[r2SCAN with HSE06 band edges] tetragonal cadmium diphosphide, substitutional C on the P site, site 8b, x/a = 0.02, y/b = 0.02, z/c = 0.63: ZPL of the conduction-band-to-defect transition (initial charge state 0) = 1.52 eV, Franck–Condon relaxation energy on electron trapping by the 0 charge state = 0.21 eV, ⟨ħω⟩ (e⁻ capture, initial q = 0) = 45 meV, lower bound on the HR factor for electron capture at charge 0 = 4.7, classical barrier for nonradiative electron capture in the 0 charge state = 2.01 eV, emission peak energy for radiative electron capture in charge state 0 = 1.31 eV